Computed values

| formula | symmetry | method | remark | formation energy [eV per atom] |
|---|---|---|---|---|
| TiMoN₂ (titanium molybdenum nitride) | P-6m2, hexagonal | vdW-DF-C09 | - | -1.56 |
| NaYNi₄Si₂ (sodium yttrium nickel silicide) | P-6m2, hexagonal | LDA | doubtful: it includes the strain energy of another functional's geometry | -0.47 |